Calculated properties

1. NiB12H12 (C2/c): r2SCAN+rVV10 μ_0M_s 0.10 T
2. La3MoO7 (Pmn21): r2SCAN+U μ_0M_s 0.071 T
3. Rb3K3CrCl8 (C2/m): r2SCAN+U+rVV10 μ_0M_s 0.094 T
4. Sc6InBi (P4/mmm): DFT (r2SCAN) μ_0M_s 0.33 T, Fermi-level spin polarization 58 %
5. Cs2TaBr2Cl4 (I4/mmm): r2SCAN+rVV10 μ_0M_s 0.041 T
6. Ti6Fe5Ir (Cmmm): DFT (r2SCAN) μ_0M_s 0.095 T, Fermi-level spin polarization 32 %
7. Ba2Cu2USe5 (C2/m): r2SCAN+rVV10 μ_0M_s 0.090 T
8. CoNi6Rh2 (C2/m): DFT (r2SCAN) μ_0M_s 0.91 T, Fermi-level spin polarization -60 %
9. CsYNiCl6 (P312): r2SCAN+U+rVV10 μ_0M_s 0.081 T
10. CaVMnP2 (I-4m2): DFT (r2SCAN) μ_0M_s 0.26 T, Fermi-level spin polarization -76 %
11. Sr2CrO4 (Pnma): r2SCAN+U μ_0M_s 0.22 T
12. Fe2Co8Rh (C2/m): DFT (r2SCAN) μ_0M_s 1.97 T, Fermi-level spin polarization -62 %
13. LaCoNiAs2 (P4/nmm): DFT (r2SCAN) μ_0M_s 0.14 T, Fermi-level spin polarization -36 %
14. CoBr3 (C2/m): r2SCAN+U+rVV10 μ_0M_s 0.23 T, Fermi-level spin polarization 98 %
15. CaTa2F11 (Ibam): DFT (r2SCAN) μ_0M_s 0.059 T, Fermi-level spin polarization 100 %
16. La2Zn3Sn (Fmmm): DFT (r2SCAN) μ_0M_s 0.064 T, Fermi-level spin polarization 25 %